We ran DFT (PBEsol) on a (010)-oriented surface of PtPdTe4 [C2/m, no. 12] (4.0 Å thick) (remark: doubtful) and found that its density of electronic states g(E) within roughly 0.2 eV on either side of the Fermi level is 0.578 states/eV per atom.

When PrSbTe [P4/nmm, no. 129] is calculated with DFT (PBEsol), the density of electronic states g(E) within roughly 0.2 eV on either side of the Fermi level is 2.648 states/eV per atom, the spin polarisation in the vicinity of the Fermi level is 92.13 % and the largest local spin magnetic moment μ_spin is 1.880 μ_B.

When the (001) surface of Ta2NbC3 [Immm] (4.7 Å film) is calculated with DFT (r2SCAN), the density of electronic states g(E) within roughly 0.2 eV on either side of the Fermi level is 0.577 states/eV per atom.

We ran DFT (PBE) on a (100)-oriented surface of NbWMo [Fmm2, no. 42] (4.8 Å thick) and found that its density of electronic states g(E) within roughly 0.2 eV on either side of the Fermi level is 1.446 states/eV per atom.

We ran DFT (LDA) on Ta2N [P-3m1, no. 164] and found that its density of electronic states g(E) within roughly 0.2 eV on either side of the Fermi level is 0.390 states/eV per atom and its Fermi-surface average of vF is 6.477 10⁵ m/s.

We ran DFT (r2SCAN) on TiTaC2 [P4/mmm] and found that its density of electronic states g(E) within roughly 0.2 eV on either side of the Fermi level is 0.281 states/eV per atom and its Fermi-surface average of vF is 7.203 10⁵ m/s.

When a slab cut parallel to the (100) plane of ordered W0.5Mo0.5Si2 (thickness ≈ 8 Å, indexed as {001} in the underlying tetragonal cell) is calculated with DFT (LDA), the density of electronic states g(E) within roughly 0.2 eV on either side of the Fermi level is 0.575 states/eV per atom.

We ran DFT (LDA) on the (010) surface of IrRhPd2 [C2/m] (4.1 Å film) and found that its density of electronic states g(E) within roughly 0.2 eV on either side of the Fermi level is 1.772 states/eV per atom.

We ran DFT (PBEsol) on a (11-20)-oriented surface of AuCuSn2 [P-3m1, no. 164] (4.3 Å thick) and found that its density of electronic states g(E) within roughly 0.2 eV on either side of the Fermi level is 0.505 states/eV per atom.

We ran optB88-vdW on a (100)-oriented surface of Ag2CuSn [Pmn21, no. 31] (9.2 Å thick) and found that its density of electronic states g(E) within roughly 0.2 eV on either side of the Fermi level is 0.245 states/eV per atom.

When a (001)-oriented surface of Ni (13.9 Å thick) is calculated with DFT (PBE), the density of electronic states g(E) within roughly 0.2 eV on either side of the Fermi level is 1.644 states/eV per atom, the spin polarisation in the vicinity of the Fermi level is -80.34 % and the largest local spin magnetic moment μ_spin is 0.759 μ_B.

When a two-dimensional (2D) nanosheet of MnTiS2Br2 [Pmm2, no. 25] (1 monolayer) is calculated with DFT (LDA), the density of electronic states g(E) within roughly 0.2 eV on either side of the Fermi level is 0.509 states/eV per atom, the spin polarisation in the vicinity of the Fermi level is 35.56 % and the largest local spin magnetic moment μ_spin is 4.190 μ_B.

When a (11-20)-oriented surface of PtHg2GaPb2 [R-3m, no. 166] (9.5 Å thick) is calculated with DFT (r2SCAN), the density of electronic states g(E) within roughly 0.2 eV on either side of the Fermi level is 0.390 states/eV per atom.

When a (100)-oriented surface of MgW [Cmmm, no. 65] (10.1 Å thick) is calculated with DFT (PBE), the density of electronic states g(E) within roughly 0.2 eV on either side of the Fermi level is 0.866 states/eV per atom.

We ran PW91 on the (110) surface of CrSi2 [I4/mmm] (10.9 Å film) (remark: doubtful) and found that its density of electronic states g(E) within roughly 0.2 eV on either side of the Fermi level is 0.616 states/eV per atom.

We ran DFT (r2SCAN) on a (001)-oriented surface of alpha-Fe (12.7 Å thick) and found that its density of electronic states g(E) within roughly 0.2 eV on either side of the Fermi level is 0.631 states/eV per atom, its spin polarisation in the vicinity of the Fermi level is -55.35 % and its largest local spin magnetic moment μ_spin is 3.194 μ_B.

When a (010)-oriented surface of CrB-type ZrNi (15.0 Å thick) is calculated with DFT (LDA), the density of electronic states g(E) within roughly 0.2 eV on either side of the Fermi level is 0.913 states/eV per atom.

When a (10-10)-oriented surface of Li5Bi [R32, no. 155] (7.6 Å thick) is calculated with DFT (PBE), the density of electronic states g(E) within roughly 0.2 eV on either side of the Fermi level is 0.343 states/eV per atom.

When a (110)-oriented surface of RhPt [P4/mmm, no. 123] (9.6 Å thick) is calculated with DFT (LDA), the density of electronic states g(E) within roughly 0.2 eV on either side of the Fermi level is 1.875 states/eV per atom.

When a (110)-oriented surface of FeCoPd2 [Pmmm, no. 47] (6.6 Å thick) is calculated with DFT (PBE), the density of electronic states g(E) within roughly 0.2 eV on either side of the Fermi level is 0.993 states/eV per atom, the spin polarisation in the vicinity of the Fermi level is -77.65 % and the largest local spin magnetic moment μ_spin is 3.155 μ_B.

We ran DFT (r2SCAN) on a (11-20)-oriented surface of NiSnSb2 [R3m, no. 160] (8.3 Å thick) and found that its density of electronic states g(E) within roughly 0.2 eV on either side of the Fermi level is 0.467 states/eV per atom.

We ran WC on a (001)-oriented surface of CoNi4 [C2/m, no. 12] (10.5 Å thick) and found that its density of electronic states g(E) within roughly 0.2 eV on either side of the Fermi level is 1.494 states/eV per atom, its spin polarisation in the vicinity of the Fermi level is -76.70 % and its largest local spin magnetic moment μ_spin is 1.695 μ_B.

We ran revPBE+D3(BJ) on a (10-10)-oriented surface of ordered Sn0.5Ge0.5 [P-3m1, no. 164] (11.1-Å-thick slab passivated with hydrogen) (remark: doubtful) and found that its density of electronic states g(E) within roughly 0.2 eV on either side of the Fermi level is 0.051 states/eV per atom.

We ran DFT (PBEsol) on a (110)-oriented surface of SrAg2 [Imma, no. 74] (8.0 Å thick) and found that its density of electronic states g(E) within roughly 0.2 eV on either side of the Fermi level is 0.484 states/eV per atom.